{"compound": "GaAs(110) surface carrying 13.3 adsorbed chlorine atoms per nm², with no adsorbates beforehand", "system": "removal of one surface atom as GaCl2(g), in-plane supercell area: 1.35 nm2", "method": "RPBE//r2SCAN+rVV10", "remark": "not checked against measurements; a rebuilt layer, which a real surface needn't reach; an upper bound", "E_rem, lowest value among the sites found, any ligands sourced from the surface [eV]": 1.84}
{"compound": "Ru(10-10) slab, initially bare, with I surface coverage of 8.7 atoms per square nanometre", "system": "removal of one surface atom as RuI(g), in-plane supercell area: 0.92 nm2", "method": "rev-vdW-DF2//r2SCAN+rVV10", "remark": "not checked against measurements; an upper bound; its electronic state is in doubt; r2SCAN+rVV10's magnetism here may be an artefact", "E_rem, lowest value among the sites found, any ligands sourced from the surface [eV]": 7.26}
{"compound": "InP(110) surface carrying 16.3 adsorbed bromine atoms per nm², with no adsorbates beforehand", "system": "removal of one surface atom as InBr2(g), in-plane supercell area: 1.47 nm2", "method": "HSE06//r2SCAN+rVV10", "remark": "not checked against measurements; a lower structure may exist; a rebuilt layer, which a real surface needn't reach; an upper bound", "E_rem, lowest value among the sites found, any ligands sourced from the surface [eV]": 2.09}
{"compound": "initially clean Ge(100)-p(2×2) with buckled dimers after adsorption of 6.3 HCl molecules per nm²", "system": "removal of one surface atom as GeH2Cl(g), in-plane supercell area: 1.28 nm2", "method": "r2SCAN+rVV10", "remark": "not checked against measurements; a rebuilt layer, which a real surface needn't reach; an upper bound", "E_rem, lowest value among the sites found, any ligands sourced from the surface [eV]": 2.75}
{"compound": "initially bare Si(111), with adatoms and rest atoms (2×2), after adsorbing 5.2 Cl per nm²", "system": "removal of one surface atom as SiCl2(g), 1.53 nm² cell", "method": "RPBE//r2SCAN+rVV10", "remark": "not checked against measurements; a rebuilt layer, which a real surface needn't reach; an upper bound", "E_rem, lowest value among the sites found, any ligands sourced from the surface [eV]": 2.48}
{"compound": "initially bare Cu(100), after adsorbing 23.7 F per nm²", "system": "removal of one surface atom as Cu(g), 1.01 nm² cell", "method": "r2SCAN+rVV10", "remark": "not checked against measurements; a rebuilt layer, which a real surface needn't reach; an upper bound", "E_rem, lowest value among the sites found, any ligands sourced from the surface [eV]": 4.39}
{"compound": "pristine rutile TiO2(110) after adsorption of 7.8 HBr/nm²", "system": "removal of one surface atom as TiBr4(g), in-plane supercell area: 1.15 nm2", "method": "rev-vdW-DF2//r2SCAN+rVV10", "remark": "not checked against measurements; a rebuilt layer, which a real surface needn't reach; an upper bound; sensitive to the slab's thickness", "E_rem, lowest value among the sites found, any ligands sourced from the surface [eV]": 1.86}
{"compound": "ZrN(100) surface carrying 14.3 adsorbed oxygen atoms per nm², with no adsorbates beforehand", "system": "removal of one surface atom as Zr(g), in-plane supercell area: 0.84 nm2", "method": "RPBE//r2SCAN+rVV10", "remark": "not checked against measurements; a rebuilt layer, which a real surface needn't reach; an upper bound; the slab may be too thin", "E_rem, lowest value among the sites found, any ligands sourced from the surface [eV]": 10.50}
{"compound": "(001) surface of monoclinic WO3, bare at first, after ligand exchange of 2.8 O per nm² at a ratio of 2 Br per O", "system": "removal of one surface atom as WO2Br2(g), in-plane supercell area: 1.08 nm2", "method": "rev-vdW-DF2//r2SCAN+rVV10", "remark": "not checked against measurements; an upper bound", "E_rem, lowest value among the sites found, any ligands sourced from the surface [eV]": 3.21}